Simulation summary

With hybrid DFT (HSE06), we obtain for Si self-diffusion along the Σ19 (331)[1-10] symmetric tilt grain boundary in diamond-cubic Si (q = 0) (remark: not checked against measurements; not relaxed in its magnetic state) a change in diffusion activation energy from bulk to boundary (direction of lowest activation energy) of -1.31 eV.